At the r2SCAN level, cubic double perovskite IrYSr2O6 shows a Sr 4d PDOS at EF (states/eV/Sr atom) of 0.050, an Y 4d PDOS at EF (states/eV/Y atom) of 0.090, an Ir 5d PDOS at EF (states/eV/Ir atom) of 1.58 and an O 2p PDOS at EF (states/eV/O atom) of 0.16. According to r²SCAN+U, GaCu2HoSr2O7 (space group Ima2) has a largest sphere-integrated spin magnetic moment (4f moments omitted) of 0.59 μB, a mean spin splitting ⟨ΔEs⟩ of the filled bands (topmost 1 eV) of 0.007 eV, a mean spin-splitting energy over the first 1 eV of the unoccupied bands of 0.003 eV and a min E(other magnetic orders) − min E(altermagnetic orders) of 0.0 meV per magnetic atom. At the r2SCAN level, VCu3Ba2S6 (space group C2/c) shows an energy separation between the two highest valence bands of 0.04 eV. According to r²SCAN shifted to the HSE06 gap, Ca10Si3O24S3F2 (space group P-6) has a RI at 589 nm (polarization ⊥ c) of 1.67 and a refractive index nc at 589 nm of 1.68. At the r²SCAN shifted to the HSE06 gap+SOC level, Sn3PbCs4Cl12 (space group Im-3m) shows a static index of refraction (electronic only) of 2.20, an electronic dielectric constant of 4.85, a real refractive index (589 nm) of 2.31, an absorption threshold for vertical transitions at α = 1 μm⁻¹ of 0.96 eV, a calculated E_onset − Eg of 0.12 eV and an absorption threshold for vertical transitions at α = 10 μm⁻¹ of 2.26 eV. According to r²SCAN+rVV10 shifted to the HSE06 gap, CrS6F2 (space group C2/m) has a calculated E_onset − Eg of 0.08 eV, an absorption threshold for vertical transitions at α = 10 μm⁻¹ of 2.69 eV, a direct optical absorption coefficient α at λ = 589 nm of 0.00 per μm and a limiting efficiency of a 0.5-micrometre-thick solar cell based on the direct absorption spectrum of 16.6 %. At the HSE06 level, YTm2HoN4 (space group P2/m) (remark: 4f levels left out) shows a calculated Eg (direct) of 0.99 eV. At the r2SCAN level, AgMnZr2 (space group P4/mmm) shows an electric field gradient (EFG) Vzz at zirconium nuclei of -1.15 ×10²¹ V/m², an EFG asymmetry parameter η at the Zr site of 0.00, a Zr quadrupolar coupling constant CQ (absolute value) of 4.90 MHz, a highest nuclear quadrupole resonance frequency of zirconium of 1.47 MHz, an electric field gradient (EFG) Vzz at manganese nuclei of -1.82 ×10²¹ V/m² and an EFG asymmetry parameter η at the Mn site of 0.00. According to r²SCAN+rVV10, AgLa3GeTe7 (space group P63) has a shortest Ge–Te distance of 2.56 Å, a shortest Ag–Te distance of 2.71 Å and a shortest La–Te distance of 3.25 Å. According to r2SCAN, Fe2WV3 (space group P4/mmm) has a V/N of 13.3 Å^3/atom. According to r2SCAN, YSi (space group Cmcm) has an intraband plasma frequency of 3.17 eV, a root-mean-square Fermi velocity of 3.89 ×10⁵ m/s, a ρ·λ of 20.6 ×10⁻¹⁶ Ω m², a lowest plasma frequency ωp of 2.59 eV, a maximum Drude plasma frequency of 3.45 eV and a product of resistivity and electron mean free path along the most favourable axis of 16.8 ×10⁻¹⁶ Ω m². According to r²SCAN+rVV10, C10H12O2 (space group P-1) has a shortest H–O distance of 0.99 Å, a shortest C–H distance of 1.07 Å, a C–C nearest-neighbor distance of 1.20 Å and a shortest C–O distance of 1.42 Å.